Relaxed structures from a DFT study of the aqueous equilibrium [Sn(C6H6O7)(H2O)2] ⇌ [Sn(C6H5O7)(H2O)]⁻ + H2O + H⁺; ligand, in any protonation state: citrate

They can include metastable forms and fragments. Learned potentials proposed many of the starting structures.

A dissolved species (6 C, 8 H, 8 O and 1 Sn atoms, singlet), relaxed in B3LYP-D4 in a continuum of water:
23
pbc="F F F"
Sn 0.973 -2.456 0.696
O -0.371 -0.848 0.487
C 0.159 0.331 -0.084
C -0.185 0.388 -1.585
C 0.3 -0.793 -2.384
O 0.895 -1.765 -1.938
O 0.016 -0.68 -3.677
C -0.436 1.553 0.653
C -1.946 1.529 0.827
O -2.622 2.548 0.844
O -2.502 0.343 1.017
C 1.708 0.38 0.085
O 2.269 -0.698 0.527
O 2.327 1.404 -0.212
H -1.279 0.438 -1.713
H 0.223 1.3 -2.048
H -0.02 1.58 1.675
H -0.156 2.489 0.156
O 0.99 -1.782 3.059
H -1.77 -0.361 0.9
H 0.34 -1.465 -4.16
H 0.638 -2.449 3.671
H 0.449 -0.986 3.202

A dissolved species (6 C, 10 H, 9 O and 1 Sn atoms, singlet), relaxed in B3LYP-D4 in a continuum of water:
26
pbc="F F F"
Sn 0.525 1.264 -1.943
O -0.831 -0.318 -0.752
C -0.188 -0.833 0.423
C 0.324 -2.241 0.105
C 1.304 -2.302 -1.042
O 1.691 -1.337 -1.682
O 1.77 -3.508 -1.363
C -1.215 -0.883 1.576
C -1.973 0.436 1.778
O -2.177 0.865 2.926
O -2.389 1.009 0.703
C 1.009 0.076 0.84
O 1.298 1.074 0.075
O 1.624 -0.191 1.873
H 0.806 -2.681 0.993
H -0.531 -2.89 -0.144
H -0.716 -1.185 2.503
H -1.965 -1.651 1.326
O 2.061 3.29 -1.607
O -0.956 2.758 -0.811
H 1.911 3.982 -2.272
H -1.544 2.279 -0.171
H -1.547 3.254 -1.402
H 1.918 3.728 -0.75
H -1.622 0.215 -0.393
H 1.415 -4.21 -0.789

A dissolved species (6 C, 6 H, 7 O and 1 Sn atoms, singlet), relaxed in B3LYP-D4 in a continuum of water:
20
pbc="F F F"
Sn -1.166 -0.264 2.959
O -0.072 0.821 1.236
C -0.173 0.017 0.034
C -1.551 0.27 -0.592
C -2.812 -0.027 0.216
O -2.752 -0.131 1.512
O -3.883 -0.112 -0.39
C 0.92 0.442 -0.954
C 2.304 0.388 -0.36
O 3.259 0.135 -1.238
O 2.528 0.593 0.828
C -0.026 -1.488 0.417
O -0.323 -1.792 1.638
O 0.324 -2.302 -0.434
H -1.606 1.34 -0.855
H -1.618 -0.291 -1.535
H 0.868 -0.17 -1.861
H 0.745 1.49 -1.249
H 0.898 0.914 1.433
H 4.135 0.167 -0.805

A dissolved species (6 C, 8 H, 8 O and 1 Sn atoms, singlet), relaxed in B3LYP-D4 in a continuum of water:
23
pbc="F F F"
Sn 2.672 -0.903 -0.337
O 0.629 -0.085 -1.247
C -0.194 0.465 -0.208
C -0.883 -0.654 0.599
C -0.038 -1.756 1.238
O 1.209 -1.91 0.923
O -0.602 -2.511 2.04
C -1.23 1.412 -0.827
C -2.067 0.772 -1.908
O -1.724 -0.201 -2.564
O -3.218 1.403 -2.111
C 0.758 1.263 0.718
O 2.005 0.932 0.677
O 0.299 2.134 1.458
H -1.595 -1.175 -0.061
H -1.484 -0.195 1.397
H -1.886 1.827 -0.051
H -0.713 2.263 -1.303
O 3.923 -0.926 1.81
H 0.049 -0.529 -1.904
H -3.698 0.991 -2.857
H 3.339 -0.882 2.586
H 4.448 -1.735 1.931

A dissolved species with 12 outer waters (6 C, 32 H, 20 O and 1 Sn atoms, singlet), relaxed in B3LYP-D4 in a continuum of water:
59
pbc="F F F"
Sn -0.136 -2.12 -0.158
O -1.093 -0.259 -0.447
C -0.301 0.814 -0.911
C -0.514 1.015 -2.428
C 0.055 -0.104 -3.267
O 0.258 -1.237 -2.819
O 0.33 0.236 -4.499
C -0.675 2.099 -0.131
C -2.157 2.328 0.082
O -2.627 3.457 0.21
O -2.92 1.263 0.2
C 1.208 0.532 -0.662
O 1.51 -0.626 -0.177
O 2.043 1.396 -0.956
H -1.598 1.07 -2.625
H -0.074 1.962 -2.766
H -0.261 2.022 0.888
H -0.243 2.989 -0.601
O -0.156 -1.632 2.1
H -2.324 0.442 0.009
H 0.879 -0.482 -5.003
H -0.951 -2.004 2.584
H -0.17 -0.649 2.337
O 1.758 0.352 4.819
H 1.479 0.17 5.729
H 1.981 -0.532 4.436
O 2.113 -3.086 -3.549
H 1.782 -3.996 -3.53
H 1.347 -2.516 -3.301
O -0.273 0.84 2.998
H -1.161 0.775 3.416
H 0.382 0.755 3.731
O 3.953 0.393 -5.213
H 4.836 0.18 -5.549
H 4.05 0.416 -4.224
O -5.118 1.205 2.963
H -5.09 2.047 2.441
H -5.457 0.539 2.345
O -2.38 -2.301 3.403
H -2.263 -2.818 4.214
H -2.593 -1.383 3.708
O 4.215 0.418 -2.501
H 3.507 0.871 -1.996
H 4.141 -0.513 -2.186
O 2.238 -2.02 3.481
H 1.394 -2.018 2.973
H 2.207 -2.825 4.019
O -2.802 0.341 4.056
H -3.637 0.689 3.641
H -2.895 0.513 5.006
O -5.056 3.533 1.526
H -4.202 3.549 1.031
H -5.034 4.318 2.095
O 1.928 -1.335 -5.742
H 2.726 -0.757 -5.613
H 2.08 -2.098 -5.142
O 3.649 -2.079 -1.412
H 3.155 -2.527 -2.135
H 2.957 -1.617 -0.895

A dissolved species with 12 outer waters (6 C, 32 H, 20 O and 1 Sn atoms, singlet), relaxed in B3LYP-D4 in a continuum of water:
59
pbc="F F F"
Sn 1.657 -0.387 -1.643
O -0.463 0.186 -2.679
C -1.475 0.435 -1.699
C -2.043 -0.882 -1.135
C -1.078 -1.886 -0.515
O 0.186 -1.742 -0.602
O -1.585 -2.87 0.075
C -2.594 1.284 -2.324
C -3.181 0.679 -3.58
O -2.562 -0.092 -4.311
O -4.404 1.087 -3.838
C -0.79 1.225 -0.562
O 0.489 1.141 -0.493
O -1.488 1.864 0.236
H -2.564 -1.42 -1.944
H -2.808 -0.647 -0.381
H -3.393 1.467 -1.595
H -2.186 2.267 -2.615
O 2.595 -0.635 0.539
H -0.9 -0.194 -3.475
H -4.752 0.708 -4.712
H 1.97 -0.491 1.313
H 3.358 -0.031 0.722
O -5.451 0.189 -6.067
H -4.852 0.273 -6.827
H -5.649 -0.761 -6.016
O 2.689 2.102 -2.285
H 3.623 1.999 -2.521
H 2.692 2.577 -1.425
O 4.355 1.266 1.33
H 5.321 1.335 1.303
H 4.086 1.292 2.288
O -0.52 1.885 2.825
H -0.848 1.975 1.901
H 0.176 2.573 2.919
O 2.37 2.966 0.387
H 1.627 2.336 0.251
H 3.125 2.403 0.675
O 3.184 1.331 3.764
H 2.726 2.192 3.648
H 2.495 0.672 3.513
O 0.065 -2.543 3.758
H 0.579 -2.913 4.491
H 0.162 -3.197 3.014
O -4.308 -3.241 0.184
H -3.33 -3.109 0.148
H -4.425 -4.082 0.651
O 1.155 -0.262 2.723
H 0.47 0.455 2.748
H 0.749 -1.069 3.128
O 1.692 3.593 2.977
H 1.949 3.543 2.023
H 1.71 4.532 3.216
O 0.312 -4.186 1.611
H 1.195 -3.932 1.255
H -0.341 -3.76 1.006
O 2.839 -3.413 0.677
H 3.542 -3.654 1.298
H 2.845 -2.429 0.653

A dissolved species with 12 outer waters (6 C, 34 H, 21 O and 1 Sn atoms, singlet), relaxed in B3LYP-D4 in a continuum of water:
62
pbc="F F F"
Sn 1.495 -1.131 0.729
O 0.039 0.321 0.266
C 0.457 1.602 -0.11
C 0.187 1.814 -1.61
C 0.76 0.717 -2.471
O 1.675 -0.02 -2.107
O 0.185 0.623 -3.651
C -0.291 2.664 0.749
C -1.791 2.602 0.583
O -2.399 3.303 -0.219
O -2.478 1.751 1.329
C 1.977 1.822 0.175
O 2.602 0.824 0.699
O 2.504 2.907 -0.089
H -0.893 1.857 -1.799
H 0.605 2.772 -1.957
H -0.027 2.491 1.802
H 0.035 3.668 0.454
O 1.302 -0.594 3.061
H -1.942 1.169 1.961
H 0.436 -0.245 -4.165
H 1.255 -1.471 3.546
H 0.41 -0.186 3.185
O -0.972 -2.097 1.489
H -1.443 -2.061 0.627
H -0.89 -3.035 1.773
O -1.607 4.695 -2.571
H -1.803 4.215 -1.741
H -1.567 3.996 -3.259
O -1.487 2.738 -4.613
H -2.368 2.37 -4.779
H -0.952 1.977 -4.311
O 3.189 0.88 4.512
H 3.506 0.29 5.212
H 2.511 0.355 4.029
O 1.226 -2.989 4.224
H 0.643 -3.582 3.697
H 0.855 -2.997 5.12
O -1.376 -2.659 -3.188
H -1.529 -2.096 -2.386
H -1.216 -3.551 -2.845
O -4.213 0.184 -0.346
H -4.839 -0.352 0.164
H -3.778 0.758 0.314
O -0.4 -4.556 2.575
H -1.098 -5.081 2.999
H 0.087 -5.186 2.019
O -1.852 -1.157 -0.964
H -2.731 -0.736 -0.823
H -1.192 -0.503 -0.614
O 0.55 -1.611 -4.811
H -0.124 -2.082 -4.255
H 1.422 -1.93 -4.479
O -1.352 0.088 2.996
H -1.902 -0.028 3.786
H -1.369 -0.78 2.511
O 4.875 1.179 2.269
H 4.152 1.086 1.612
H 4.4 1.093 3.124
O 2.963 -2.008 -3.52
H 3.012 -2.786 -2.945
H 2.567 -1.3 -2.961
